First-principles data

r2SCAN+rVV10 predicts that an isolated slab with 12 metal-atom layers built from bulk ferroelectric Pca21 Hf0.5Zr0.5O2 in the (101) orientation (spontaneous polarization along c, Hf and Zr on alternating atomic planes, 1 × 2 lateral cell, positive face gains and negative face loses 1 O²⁻ per 74 Å²) (remark: not checked against measurements; the bare film is only metastable) has a reaction energy ΔEr for placing charges on the bare slab's two surfaces (per pair, exothermic if negative) of -2.413 eV and a change in ionization potential relative to the bare film (from the bulk VBM, averaged over both surfaces) of -0.08 eV.